Relaxed structures from a DFT study of S on Si's site next to Se on Si's site in Si (Fd-3m)

They can include metastable forms and reference structures, such as a clean host or a free molecule. Learned potentials proposed many of the starting structures, and made any amorphous part.

A periodic cell (SSeSi214, charge +1, net moment 1 μB), relaxed in HSE06:
216
Lattice="16.3327 0 0 0 0 16.3327 0 -16.3327 0" pbc="T T T"
Si 0.686 -15.65 0.68
Si 6.146 -15.689 0.666
Si 11.681 -15.54 0.685
Si 3.415 -12.943 0.681
Si 8.85 -12.918 0.677
Si 14.322 -12.9 0.681
Si 0.685 -10.204 0.684
Si 6.123 -10.212 0.682
Si 11.571 -10.203 0.68
Si 3.384 -7.505 0.691
Si 8.841 -7.494 0.686
Si 14.278 -7.474 0.681
Si 0.676 -4.765 0.682
Si 6.063 -4.826 0.717
Si 11.532 -4.742 0.666
Si 3.394 -2.047 0.686
Si 14.303 -2.038 0.677
S 8.546 -2.344 0.983
Si 4.783 -14.315 2.041
Si 10.198 -14.298 2.022
Si 15.654 -14.292 2.036
Si 2.045 -11.578 2.039
Si 7.483 -11.57 2.044
Si 12.93 -11.568 2.036
Si 4.755 -8.861 2.046
Si 10.206 -8.851 2.044
Si 15.643 -8.843 2.039
Si 2.028 -6.133 2.046
Si 12.906 -6.105 2.041
Si 15.651 -3.405 2.044
Si 2.037 -0.683 2.044
Si 12.923 -0.691 2.022
Si 7.47 -6.154 2.057
Si 10.169 -3.488 2.127
Si 4.734 -3.418 2.057
Si 7.401 -0.72 2.126
Si 3.403 -15.659 3.403
Si 8.861 -15.689 3.381
Si 14.282 -15.651 3.391
Si 0.681 -12.933 3.401
Si 6.128 -12.941 3.399
Si 11.57 -12.939 3.392
Si 3.398 -10.219 3.407
Si 8.845 -10.212 3.404
Si 14.288 -10.208 3.401
Si 0.669 -7.49 3.407
Si 6.11 -7.507 3.417
Si 11.562 -7.486 3.403
Si 3.381 -4.778 3.417
Si 14.28 -4.76 3.399
Si 0.676 -2.044 3.404
Si 11.532 -2.028 3.381
Si 8.811 -4.826 3.465
Si 6.063 -2.078 3.465
Si 7.486 -14.315 4.744
Si 12.906 -3.402 4.744
Si 2.043 -14.293 4.76
Si 12.928 -14.293 4.758
Si 4.763 -11.58 4.764
Si 10.206 -11.576 4.757
Si 15.653 -11.568 4.758
Si 2.038 -8.851 4.764
Si 7.482 -8.861 4.772
Si 12.928 -8.846 4.76
Si 10.207 -6.156 4.795
Si 4.756 -6.133 4.772
Si 15.641 -6.125 4.764
Si 2.028 -3.407 4.772
Si 7.47 -3.418 4.793
Si 4.732 -0.682 4.795
Si 10.206 -0.683 4.777
Si 15.645 -0.682 4.757
Si 0.679 -15.655 6.118
Si 6.125 -15.659 6.125
Si 11.571 -15.65 6.126
Si 3.402 -12.936 6.125
Si 8.846 -12.943 6.112
Si 14.292 -12.929 6.117
Si 0.679 -10.21 6.125
Si 6.12 -10.219 6.129
Si 11.566 -10.209 6.118
Si 3.396 -7.492 6.131
Si 8.837 -7.505 6.144
Si 14.285 -7.486 6.125
Si 0.669 -4.768 6.129
Si 6.11 -4.778 6.146
Si 11.562 -4.764 6.125
Si 3.384 -2.052 6.144
Si 8.841 -2.047 6.133
Si 14.278 -2.042 6.113
Si 4.768 -14.293 7.485
Si 10.209 -14.29 7.482
Si 15.658 -14.287 7.475
Si 2.044 -11.569 7.484
Si 7.488 -11.578 7.482
Si 12.934 -11.564 7.475
Si 4.763 -8.851 7.49
Si 10.21 -8.852 7.491
Si 15.652 -8.845 7.484
Si 2.038 -6.125 7.49
Si 7.482 -6.133 7.5
Si 12.928 -6.121 7.485
Si 4.755 -3.407 7.5
Si 10.206 -3.405 7.49
Si 15.643 -3.4 7.482
Si 2.036 -0.679 7.491
Si 7.483 -0.683 7.49
Si 12.931 -0.679 7.482
Si 3.409 -15.655 8.848
Si 8.847 -15.65 8.842
Si 14.3 -15.65 8.833
Si 0.684 -12.929 8.843
Si 6.126 -12.933 8.847
Si 11.572 -12.921 8.833
Si 3.403 -10.21 8.849
Si 8.843 -10.204 8.842
Si 14.292 -10.204 8.843
Si 0.679 -7.486 8.849
Si 11.566 -7.479 8.848
Si 14.288 -4.763 8.847
Si 0.685 -2.045 8.842
Si 11.571 -2.041 8.842
Si 6.12 -7.49 8.858
Si 3.398 -4.768 8.858
Si 8.845 -4.765 8.851
Si 6.123 -2.044 8.851
Si 2.052 -14.287 10.202
Si 7.491 -14.291 10.206
Si 12.945 -14.276 10.185
Si 4.769 -11.568 10.207
Si 10.216 -11.551 10.19
Si 15.659 -11.563 10.201
Si 2.044 -8.845 10.208
Si 7.488 -8.843 10.217
Si 12.934 -8.837 10.203
Si 4.763 -6.125 10.219
Si 10.206 -6.119 10.215
Si 15.653 -6.119 10.207
Si 2.045 -3.4 10.217
Si 7.483 -3.405 10.209
Si 12.93 -3.397 10.206
Si 4.77 -0.682 10.215
Si 10.212 -0.676 10.198
Si 15.67 -0.672 10.19
Si 11.583 -15.638 11.536
Si 8.846 -12.9 11.538
Si 14.322 -2.042 11.538
Si 6.136 -15.651 11.578
Si 0.694 -15.65 11.56
Si 3.411 -12.929 11.568
Si 14.299 -12.922 11.561
Si 0.684 -10.204 11.568
Si 6.126 -10.208 11.572
Si 11.572 -10.194 11.56
Si 3.402 -7.486 11.575
Si 8.846 -7.474 11.582
Si 14.292 -7.478 11.568
Si 0.681 -4.762 11.572
Si 6.128 -4.76 11.58
Si 11.57 -4.753 11.578
Si 3.415 -2.042 11.582
Si 8.85 -2.038 11.557
Si 4.77 -14.293 12.932
Si 15.675 -14.276 12.915
Si 10.249 -14.228 12.867
Si 2.052 -11.564 12.926
Si 7.491 -11.568 12.93
Si 12.945 -11.547 12.915
Si 4.768 -8.846 12.932
Si 10.209 -8.843 12.929
Si 15.658 -8.837 12.926
Si 2.043 -6.121 12.932
Si 12.928 -6.119 12.932
Si 10.198 -3.383 12.937
Si 15.654 -3.397 12.93
Si 2.046 -0.679 12.929
Si 7.506 -0.691 12.937
Si 12.993 -0.64 12.867
Si 7.486 -6.105 12.954
Si 4.783 -3.402 12.954
Si 8.842 -15.54 14.179
Si 11.681 -2.046 14.179
Si 3.402 -15.65 14.289
Si 14.324 -15.638 14.277
Si 0.694 -12.921 14.289
Si 6.136 -12.939 14.29
Si 11.583 -12.897 14.277
Si 3.409 -10.209 14.294
Si 8.847 -10.203 14.289
Si 14.3 -10.194 14.289
Si 0.679 -7.479 14.294
Si 6.125 -7.486 14.298
Si 11.571 -7.487 14.289
Si 3.403 -4.764 14.298
Si 14.282 -4.753 14.29
Si 8.861 -4.742 14.328
Si 0.686 -2.041 14.289
Si 6.146 -2.028 14.328
Se 10.361 -0.527 15.499
Si 12.993 -14.228 15.611
Si 10.212 -11.559 15.648
Si 15.67 -11.551 15.644
Si 15.662 -0.676 15.648
Si 2.046 -14.29 15.651
Si 7.506 -14.298 15.662
Si 4.77 -11.576 15.654
Si 2.036 -8.852 15.65
Si 7.483 -8.851 15.654
Si 12.931 -8.843 15.651
Si 4.732 -6.156 15.653
Si 10.206 -6.138 15.654
Si 15.645 -6.119 15.654
Si 7.401 -3.488 15.692
Si 2.037 -3.405 15.654
Si 12.923 -3.383 15.662
Si 4.75 -0.683 15.654

A periodic cell (SSeSi214, charge +2), relaxed in HSE06:
216
Lattice="16.3327 0 0 0 0 16.3327 0 -16.3327 0" pbc="T T T"
Si 6.113 -15.655 0.676
Si 0.679 -15.648 0.686
Si 11.558 -15.647 0.697
Si 3.401 -12.934 0.679
Si 8.842 -12.929 0.685
Si 14.286 -12.919 0.697
Si 0.682 -10.203 0.685
Si 6.125 -10.211 0.678
Si 11.568 -10.203 0.685
Si 3.408 -7.494 0.668
Si 8.849 -7.487 0.678
Si 14.293 -7.474 0.676
Si 0.682 -4.766 0.676
Si 6.132 -4.769 0.668
Si 11.573 -4.763 0.679
Si 3.405 -2.043 0.676
Si 8.842 -2.044 0.685
Si 14.287 -2.04 0.686
Si 4.76 -14.292 2.041
Si 15.65 -14.289 2.046
Si 2.039 -11.578 2.043
Si 7.484 -11.569 2.043
Si 4.765 -8.852 2.036
Si 15.649 -8.852 2.037
Si 10.207 -8.845 2.043
Si 2.046 -6.137 2.024
Si 7.491 -6.127 2.036
Si 12.931 -6.122 2.041
Si 4.775 -3.407 2.024
Si 10.217 -3.4 2.043
Si 15.653 -3.406 2.035
Si 2.045 -0.681 2.035
Si 7.491 -0.677 2.037
Si 12.928 -0.679 2.046
Si 10.201 -14.286 2.055
Si 12.924 -11.563 2.055
Si 3.404 -15.659 3.4
Si 8.852 -15.655 3.414
Si 14.289 -15.65 3.402
Si 0.679 -12.94 3.413
Si 6.127 -12.936 3.401
Si 11.567 -12.928 3.413
Si 3.408 -10.221 3.395
Si 8.849 -10.211 3.402
Si 14.293 -10.213 3.414
Si 0.692 -7.506 3.382
Si 6.134 -7.495 3.394
Si 11.575 -7.488 3.401
Si 3.423 -4.784 3.373
Si 8.859 -4.769 3.395
Si 14.298 -4.765 3.4
Si 6.145 -2.053 3.382
Si 0.688 -2.049 3.387
Si 11.579 -2.04 3.413
Si 15.652 -6.159 4.729
Si 2.061 -3.422 4.719
Si 4.798 -0.681 4.729
Si 15.659 -0.687 4.745
Si 2.047 -14.304 4.775
Si 7.486 -14.292 4.767
Si 12.933 -14.294 4.771
Si 4.767 -11.578 4.76
Si 10.207 -11.568 4.77
Si 15.652 -11.586 4.78
Si 2.046 -8.864 4.752
Si 7.491 -8.852 4.762
Si 12.931 -8.847 4.767
Si 4.775 -6.136 4.752
Si 10.217 -6.128 4.76
Si 7.503 -3.407 4.752
Si 12.943 -3.408 4.775
Si 10.224 -0.681 4.78
Si 0.669 -15.68 6.132
Si 6.127 -15.659 6.124
Si 3.402 -12.934 6.125
Si 8.848 -12.934 6.126
Si 0.682 -10.213 6.123
Si 6.132 -10.221 6.119
Si 11.573 -10.209 6.126
Si 3.423 -7.515 6.105
Si 8.859 -7.494 6.119
Si 14.298 -7.488 6.123
Si 0.735 -4.836 6.053
Si 6.154 -4.784 6.105
Si 11.573 -4.763 6.125
Si 3.474 -2.096 6.053
Si 8.852 -2.043 6.123
Si 14.319 -2.03 6.132
Si 11.592 -15.648 6.151
Si 14.287 -12.953 6.15
Si 15.671 -3.519 7.369
Si 2.158 -0.699 7.369
Si 4.752 -14.304 7.481
Si 10.207 -14.29 7.494
Si 15.671 -14.315 7.529
Si 2.045 -11.568 7.482
Si 7.484 -11.578 7.488
Si 12.929 -11.569 7.494
Si 4.775 -8.864 7.482
Si 15.653 -8.853 7.482
Si 10.217 -8.846 7.488
Si 2.061 -6.169 7.467
Si 7.503 -6.137 7.482
Si 12.943 -6.114 7.481
Si 4.808 -3.422 7.467
Si 10.207 -3.406 7.482
Si 7.492 -0.681 7.482
Si 12.953 -0.7 7.529
Se 0.828 -2.19 8.699
Si 8.841 -15.648 8.848
Si 6.114 -12.94 8.848
Si 11.534 -12.895 8.847
Si 3.405 -10.213 8.846
Si 8.842 -10.203 8.845
Si 14.287 -10.203 8.848
Si 0.688 -7.501 8.84
Si 6.145 -7.506 8.836
Si 11.579 -7.475 8.848
Si 3.474 -4.836 8.793
Si 8.852 -4.766 8.846
Si 6.14 -2.049 8.84
Si 3.395 -15.68 8.858
Si 14.202 -15.563 8.91
Si 0.675 -12.909 8.852
Si 14.319 -4.757 8.858
Si 11.548 -2.036 8.852
Si 1.998 -14.314 10.189
Si 7.481 -14.289 10.209
Si 4.747 -11.586 10.208
Si 15.644 -11.555 10.216
Si 10.187 -11.549 10.221
Si 2.045 -8.853 10.207
Si 7.491 -8.852 10.211
Si 12.928 -8.843 10.209
Si 4.798 -6.159 10.208
Si 10.224 -6.108 10.208
Si 15.659 -6.144 10.201
Si 2.158 -3.519 10.189
Si 7.492 -3.406 10.207
Si 12.953 -3.36 10.189
Si 4.782 -0.687 10.201
Si 10.194 -0.672 10.216
Si 12.859 -14.22 10.258
S 15.352 -0.38 10.508
Si 0.669 -4.757 11.541
Si 3.395 -2.03 11.541
Si 6.125 -15.65 11.571
Si 11.527 -15.633 11.589
Si 3.377 -12.953 11.573
Si 8.83 -12.919 11.574
Si 14.271 -12.888 11.589
Si 0.679 -10.203 11.573
Si 6.113 -10.213 11.567
Si 11.558 -10.191 11.574
Si 3.404 -7.488 11.562
Si 8.852 -7.474 11.567
Si 14.289 -7.486 11.571
Si 6.127 -4.765 11.562
Si 11.592 -4.738 11.573
Si 8.841 -2.04 11.573
Si 0.617 -15.563 11.658
Si 14.201 -1.979 11.658
Si 4.756 -14.294 12.927
Si 10.179 -14.271 12.95
Si 2.034 -11.569 12.931
Si 7.473 -11.563 12.935
Si 12.91 -11.541 12.95
Si 4.76 -8.847 12.929
Si 10.201 -8.834 12.935
Si 15.65 -8.843 12.932
Si 2.047 -6.114 12.917
Si 7.486 -6.122 12.929
Si 12.933 -6.118 12.927
Si 4.752 -3.408 12.917
Si 10.207 -3.395 12.931
Si 15.671 -3.36 12.907
Si 1.998 -0.7 12.906
Si 7.481 -0.679 12.932
Si 15.602 -14.22 13.001
Si 12.859 -0.63 13.001
Si 3.377 -15.648 14.268
Si 8.83 -15.647 14.302
Si 14.271 -15.633 14.333
Si 0.68 -12.895 14.326
Si 6.114 -12.928 14.293
Si 11.558 -12.919 14.302
Si 3.401 -10.209 14.287
Si 8.842 -10.203 14.292
Si 14.286 -10.191 14.302
Si 0.679 -7.475 14.281
Si 6.127 -7.488 14.285
Si 11.567 -7.475 14.293
Si 3.402 -4.763 14.287
Si 8.848 -4.763 14.287
Si 14.287 -4.738 14.268
Si 0.675 -2.036 14.312
Si 6.114 -2.04 14.281
Si 11.534 -2.041 14.326
Si 2.039 -8.846 15.643
Si 4.767 -6.128 15.643
Si 15.652 -6.108 15.635
Si 7.484 -3.4 15.643
Si 4.747 -0.681 15.635
Si 2.034 -14.29 15.653
Si 7.472 -14.286 15.659
Si 12.91 -14.271 15.681
Si 4.757 -11.568 15.653
Si 10.199 -11.56 15.661
Si 15.639 -11.549 15.673
Si 7.484 -8.845 15.652
Si 12.924 -8.834 15.659
Si 10.207 -6.119 15.653
Si 2.045 -3.406 15.653
Si 12.929 -3.395 15.653
Si 10.187 -0.668 15.673
Si 15.644 -0.672 15.666

A periodic cell (SSeSi214, charge +2), relaxed in HSE06:
216
Lattice="16.3327 0 0 0 0 16.3327 0 -16.3327 0" pbc="T T T"
Si 6.148 -15.696 0.661
Si 0.687 -15.649 0.68
Si 11.686 -15.536 0.662
Si 3.419 -12.947 0.68
Si 8.853 -12.912 0.674
Si 14.325 -12.896 0.68
Si 0.686 -10.203 0.684
Si 6.123 -10.213 0.682
Si 11.573 -10.202 0.68
Si 3.382 -7.506 0.693
Si 8.839 -7.5 0.688
Si 14.274 -7.469 0.68
Si 0.676 -4.766 0.682
Si 6.053 -4.835 0.73
Si 11.526 -4.741 0.661
Si 3.389 -2.05 0.689
Si 14.31 -2.035 0.674
S 8.546 -2.343 0.981
Si 4.787 -14.317 2.045
Si 10.197 -14.298 2.014
Si 15.654 -14.29 2.035
Si 2.047 -11.581 2.039
Si 7.483 -11.569 2.044
Si 12.931 -11.567 2.035
Si 4.753 -8.864 2.046
Si 10.207 -8.853 2.045
Si 15.64 -8.842 2.039
Si 2.025 -6.136 2.046
Si 12.904 -6.102 2.045
Si 15.652 -3.405 2.044
Si 2.036 -0.682 2.045
Si 12.923 -0.692 2.014
Si 7.466 -6.167 2.061
Si 10.146 -3.492 2.131
Si 4.722 -3.423 2.061
Si 7.397 -0.744 2.13
Si 3.402 -15.66 3.403
Si 8.866 -15.696 3.379
Si 14.28 -15.647 3.389
Si 0.681 -12.933 3.401
Si 6.128 -12.938 3.399
Si 11.574 -12.941 3.389
Si 3.396 -10.221 3.408
Si 8.845 -10.213 3.405
Si 14.288 -10.208 3.401
Si 0.667 -7.492 3.408
Si 6.105 -7.514 3.422
Si 11.561 -7.487 3.403
Si 3.374 -4.784 3.422
Si 14.284 -4.761 3.399
Si 0.676 -2.043 3.404
Si 11.526 -2.022 3.379
Si 8.796 -4.835 3.474
Si 6.053 -2.092 3.474
Si 7.482 -14.317 4.74
Si 12.904 -3.407 4.74
Si 2.043 -14.293 4.759
Si 12.929 -14.292 4.759
Si 4.762 -11.58 4.765
Si 10.206 -11.58 4.753
Si 15.654 -11.567 4.757
Si 2.037 -8.852 4.765
Si 7.481 -8.864 4.775
Si 12.929 -8.846 4.759
Si 10.207 -6.16 4.798
Si 4.752 -6.136 4.774
Si 15.641 -6.127 4.765
Si 2.025 -3.408 4.775
Si 7.466 -3.422 4.805
Si 4.729 -0.682 4.798
Si 10.202 -0.686 4.785
Si 15.641 -0.682 4.753
Si 0.679 -15.655 6.115
Si 6.124 -15.66 6.125
Si 11.573 -15.649 6.126
Si 3.401 -12.937 6.126
Si 8.847 -12.947 6.108
Si 14.294 -12.927 6.116
Si 0.678 -10.21 6.125
Si 6.119 -10.221 6.131
Si 11.566 -10.209 6.115
Si 3.394 -7.495 6.133
Si 8.834 -7.507 6.145
Si 14.285 -7.487 6.126
Si 0.667 -4.769 6.131
Si 11.561 -4.765 6.125
Si 3.382 -2.055 6.145
Si 8.839 -2.05 6.139
Si 14.274 -2.042 6.108
Si 6.105 -4.784 6.153
Si 4.768 -14.293 7.484
Si 10.209 -14.289 7.481
Si 15.66 -14.286 7.473
Si 2.044 -11.569 7.483
Si 7.488 -11.581 7.481
Si 12.936 -11.562 7.473
Si 4.762 -8.852 7.491
Si 10.21 -8.852 7.49
Si 15.653 -8.845 7.483
Si 2.037 -6.126 7.491
Si 7.481 -6.136 7.502
Si 12.929 -6.121 7.484
Si 4.753 -3.408 7.502
Si 10.207 -3.407 7.491
Si 15.64 -3.401 7.481
Si 2.037 -0.679 7.49
Si 7.482 -0.682 7.491
Si 12.932 -0.679 7.481
Si 3.412 -15.655 8.848
Si 8.847 -15.649 8.84
Si 14.303 -15.648 8.829
Si 0.686 -12.929 8.841
Si 6.126 -12.933 8.847
Si 11.573 -12.918 8.829
Si 3.402 -10.21 8.849
Si 8.844 -10.203 8.842
Si 14.293 -10.203 8.841
Si 0.678 -7.486 8.849
Si 11.566 -7.477 8.848
Si 14.288 -4.763 8.847
Si 0.685 -2.045 8.842
Si 11.573 -2.041 8.84
Si 6.119 -7.492 8.86
Si 3.396 -4.769 8.86
Si 8.845 -4.766 8.851
Si 6.123 -2.043 8.851
Si 2.054 -14.286 10.2
Si 7.492 -14.29 10.206
Si 12.95 -14.271 10.178
Si 4.77 -11.567 10.206
Si 15.661 -11.56 10.199
Si 10.219 -11.549 10.187
Si 2.044 -8.845 10.207
Si 7.488 -8.842 10.219
Si 12.936 -8.834 10.2
Si 4.762 -6.127 10.219
Si 10.206 -6.115 10.218
Si 15.654 -6.119 10.206
Si 2.047 -3.4 10.219
Si 7.483 -3.405 10.208
Si 12.931 -3.396 10.206
Si 4.774 -0.682 10.218
Si 10.215 -0.673 10.193
Si 15.673 -0.669 10.187
Si 11.588 -15.633 11.525
Si 8.847 -12.896 11.534
Si 14.325 -2.041 11.535
Si 0.698 -15.648 11.557
Si 6.138 -15.647 11.58
Si 3.411 -12.927 11.566
Si 14.302 -12.919 11.558
Si 0.686 -10.203 11.567
Si 6.126 -10.208 11.572
Si 11.573 -10.191 11.557
Si 3.401 -7.487 11.575
Si 8.847 -7.469 11.585
Si 14.294 -7.477 11.565
Si 0.681 -4.763 11.572
Si 6.128 -4.761 11.576
Si 11.574 -4.751 11.58
Si 3.419 -2.041 11.586
Si 8.853 -2.035 11.55
Si 4.768 -14.292 12.931
Si 15.681 -14.271 12.91
Si 10.262 -14.22 12.858
Si 2.054 -11.562 12.924
Si 7.492 -11.567 12.929
Si 12.95 -11.54 12.91
Si 4.768 -8.846 12.931
Si 10.209 -8.842 12.928
Si 15.66 -8.835 12.924
Si 2.043 -6.121 12.931
Si 12.929 -6.121 12.931
Si 10.196 -3.375 12.937
Si 15.654 -3.396 12.929
Si 2.046 -0.679 12.928
Si 7.513 -0.692 12.937
Si 13.002 -0.627 12.858
Si 7.482 -6.102 12.956
Si 4.787 -3.407 12.956
Si 8.865 -15.536 14.174
Si 11.685 -2.023 14.174
Si 3.401 -15.649 14.287
Si 14.335 -15.633 14.272
Si 0.698 -12.918 14.287
Si 6.138 -12.941 14.286
Si 11.588 -12.886 14.272
Si 3.412 -10.21 14.293
Si 8.847 -10.202 14.287
Si 14.303 -10.191 14.287
Si 0.679 -7.477 14.293
Si 6.124 -7.487 14.299
Si 11.573 -7.487 14.287
Si 3.402 -4.765 14.299
Si 14.28 -4.751 14.286
Si 8.866 -4.741 14.334
Si 0.687 -2.041 14.287
Si 6.148 -2.023 14.334
Se 10.356 -0.532 15.504
Si 13.002 -14.219 15.598
Si 10.215 -11.554 15.645
Si 15.673 -11.549 15.641
Si 2.037 -8.852 15.65
Si 15.667 -0.673 15.645
Si 2.046 -14.289 15.651
Si 7.513 -14.298 15.663
Si 4.774 -11.58 15.653
Si 7.482 -8.853 15.653
Si 12.932 -8.842 15.651
Si 4.728 -6.16 15.653
Si 10.202 -6.146 15.657
Si 15.641 -6.115 15.653
Si 7.397 -3.492 15.715
Si 2.036 -3.407 15.653
Si 12.923 -3.375 15.663
Si 4.743 -0.686 15.657

A periodic cell (SSeSi214), relaxed in HSE06:
216
Lattice="16.3327 0 0 0 0 16.3327 0 -16.3327 0" pbc="T T T"
Si 0.685 -15.652 0.679
Si 6.146 -15.684 0.669
Si 11.681 -15.541 0.706
Si 3.412 -12.94 0.681
Si 8.847 -12.924 0.68
Si 14.32 -12.902 0.681
Si 0.686 -10.203 0.684
Si 6.124 -10.212 0.682
Si 11.569 -10.204 0.679
Si 3.386 -7.503 0.688
Si 8.843 -7.49 0.684
Si 14.281 -7.477 0.681
Si 0.677 -4.765 0.682
Si 6.07 -4.818 0.707
Si 11.537 -4.742 0.669
Si 3.399 -2.045 0.684
Si 14.298 -2.041 0.68
S 8.552 -2.336 0.974
Si 4.781 -14.315 2.037
Si 10.2 -14.297 2.027
Si 15.653 -14.293 2.036
Si 2.045 -11.576 2.038
Si 7.484 -11.57 2.043
Si 12.929 -11.568 2.036
Si 4.757 -8.859 2.044
Si 10.205 -8.85 2.042
Si 15.645 -8.844 2.038
Si 2.03 -6.131 2.044
Si 12.906 -6.107 2.037
Si 15.651 -3.405 2.043
Si 2.038 -0.683 2.042
Si 12.924 -0.689 2.027
Si 7.473 -6.145 2.054
Si 10.185 -3.483 2.121
Si 4.743 -3.415 2.054
Si 7.405 -0.705 2.121
Si 3.403 -15.659 3.401
Si 8.858 -15.685 3.38
Si 14.285 -15.655 3.392
Si 0.681 -12.934 3.4
Si 6.129 -12.944 3.398
Si 11.567 -12.937 3.392
Si 3.4 -10.218 3.406
Si 8.845 -10.212 3.403
Si 14.287 -10.208 3.4
Si 0.67 -7.489 3.406
Si 6.114 -7.502 3.413
Si 11.562 -7.485 3.401
Si 3.386 -4.775 3.413
Si 14.277 -4.759 3.398
Si 0.677 -2.044 3.403
Si 11.537 -2.031 3.381
Si 8.82 -4.817 3.456
Si 6.07 -2.068 3.456
Si 7.49 -14.315 4.745
Si 12.906 -3.399 4.746
Si 2.042 -14.294 4.759
Si 12.927 -14.294 4.754
Si 4.765 -11.58 4.762
Si 10.207 -11.574 4.76
Si 15.652 -11.569 4.758
Si 2.038 -8.85 4.763
Si 7.483 -8.859 4.77
Si 12.927 -8.846 4.759
Si 10.207 -6.152 4.791
Si 4.758 -6.13 4.769
Si 15.641 -6.123 4.762
Si 2.03 -3.406 4.77
Si 7.474 -3.415 4.784
Si 4.736 -0.682 4.791
Si 10.208 -0.68 4.771
Si 15.648 -0.682 4.76
Si 0.68 -15.656 6.12
Si 6.126 -15.659 6.124
Si 11.571 -15.65 6.125
Si 3.403 -12.936 6.124
Si 8.846 -12.941 6.115
Si 14.291 -12.931 6.116
Si 0.678 -10.21 6.124
Si 6.121 -10.218 6.127
Si 11.565 -10.209 6.12
Si 3.398 -7.491 6.129
Si 8.839 -7.503 6.141
Si 14.285 -7.486 6.124
Si 0.67 -4.767 6.127
Si 6.114 -4.775 6.141
Si 11.562 -4.762 6.124
Si 3.386 -2.05 6.141
Si 8.843 -2.045 6.129
Si 14.281 -2.043 6.115
Si 4.768 -14.294 7.485
Si 10.209 -14.291 7.482
Si 15.656 -14.288 7.477
Si 2.044 -11.57 7.483
Si 7.489 -11.577 7.482
Si 12.933 -11.566 7.476
Si 4.764 -8.85 7.489
Si 10.21 -8.851 7.49
Si 15.651 -8.845 7.483
Si 2.038 -6.125 7.489
Si 7.483 -6.131 7.497
Si 12.927 -6.121 7.485
Si 4.757 -3.406 7.497
Si 10.206 -3.404 7.489
Si 15.645 -3.399 7.482
Si 2.037 -0.679 7.49
Si 7.485 -0.683 7.489
Si 12.931 -0.679 7.482
Si 3.407 -15.656 8.847
Si 8.848 -15.652 8.842
Si 14.298 -15.651 8.835
Si 0.684 -12.93 8.844
Si 6.127 -12.934 8.846
Si 11.571 -12.923 8.835
Si 3.403 -10.21 8.849
Si 8.843 -10.203 8.841
Si 14.291 -10.205 8.843
Si 0.678 -7.485 8.849
Si 11.565 -7.481 8.847
Si 14.287 -4.762 8.846
Si 0.686 -2.045 8.841
Si 11.569 -2.041 8.842
Si 6.121 -7.489 8.857
Si 3.4 -4.767 8.857
Si 8.845 -4.765 8.85
Si 6.124 -2.044 8.85
Si 2.051 -14.288 10.204
Si 7.491 -14.293 10.207
Si 12.941 -14.281 10.191
Si 4.769 -11.569 10.208
Si 10.214 -11.551 10.19
Si 15.657 -11.565 10.203
Si 2.044 -8.845 10.208
Si 7.489 -8.843 10.215
Si 12.933 -8.838 10.204
Si 4.765 -6.123 10.219
Si 10.207 -6.121 10.212
Si 15.652 -6.119 10.208
Si 2.045 -3.399 10.215
Si 7.484 -3.404 10.209
Si 12.929 -3.398 10.207
Si 4.767 -0.682 10.212
Si 10.21 -0.678 10.202
Si 15.67 -0.674 10.19
Si 11.58 -15.641 11.546
Si 8.846 -12.902 11.54
Si 14.32 -2.043 11.54
Si 0.692 -15.651 11.562
Si 6.135 -15.655 11.575
Si 3.411 -12.931 11.569
Si 14.296 -12.925 11.564
Si 0.684 -10.205 11.569
Si 6.127 -10.208 11.572
Si 11.571 -10.196 11.562
Si 3.403 -7.486 11.575
Si 8.846 -7.476 11.579
Si 14.291 -7.478 11.569
Si 0.681 -4.762 11.572
Si 6.129 -4.759 11.582
Si 11.567 -4.753 11.576
Si 3.412 -2.042 11.579
Si 8.848 -2.041 11.562
Si 4.773 -14.294 12.933
Si 15.669 -14.281 12.919
Si 10.237 -14.235 12.873
Si 2.051 -11.565 12.927
Si 7.491 -11.568 12.931
Si 12.941 -11.552 12.919
Si 4.768 -8.846 12.933
Si 10.209 -8.843 12.929
Si 15.656 -8.838 12.927
Si 2.042 -6.121 12.933
Si 12.927 -6.116 12.933
Si 10.2 -3.388 12.936
Si 15.653 -3.398 12.931
Si 2.045 -0.679 12.929
Si 7.5 -0.689 12.936
Si 12.987 -0.651 12.873
Si 7.49 -6.107 12.954
Si 4.781 -3.399 12.953
Si 8.821 -15.54 14.179
Si 11.681 -2.067 14.179
Si 3.402 -15.65 14.289
Si 14.314 -15.641 14.28
Si 0.692 -12.923 14.289
Si 6.135 -12.937 14.293
Si 11.58 -12.908 14.28
Si 3.407 -10.209 14.294
Si 8.848 -10.204 14.29
Si 14.298 -10.196 14.289
Si 0.68 -7.481 14.294
Si 6.126 -7.485 14.298
Si 11.571 -7.486 14.289
Si 3.403 -4.762 14.297
Si 14.285 -4.753 14.293
Si 8.858 -4.742 14.323
Si 0.685 -2.041 14.29
Si 6.146 -2.031 14.323
Se 10.376 -0.513 15.485
Si 12.987 -14.234 15.622
Si 10.21 -11.563 15.649
Si 15.67 -11.551 15.645
Si 2.037 -8.851 15.65
Si 15.658 -0.678 15.649
Si 2.045 -14.29 15.65
Si 7.5 -14.297 15.66
Si 4.767 -11.573 15.653
Si 7.485 -8.85 15.654
Si 12.931 -8.843 15.651
Si 4.736 -6.152 15.653
Si 10.208 -6.132 15.651
Si 15.648 -6.122 15.653
Si 7.405 -3.482 15.676
Si 2.038 -3.403 15.654
Si 12.924 -3.389 15.66
Si 4.756 -0.68 15.651
